Compound, System, Method, Remark, log10 k (k in s⁻¹) at 400 °C, log10 k (k in s⁻¹) at 600 °C, log10 k (k in s⁻¹) at 800 °C, log10 k (k in s⁻¹) at 1000 °C
otherwise hydrogen-covered silicon (001)-(2×1) surface, "reaction AsH2* + H* → AsH* + H2(g) (elimination from an adsorbed fragment; the group's H leaves with the other site's H, and its As atom bonds to that site) at the two atoms of one dimer (Si-AsH2 and Si-H), 2.36 nm² cell", transition-state theory on rev-vdW-DF2//r2SCAN+rVV10, not checked against measurements; a structure isn't fully relaxed, -2.0, 1.9, 4.3, 6.0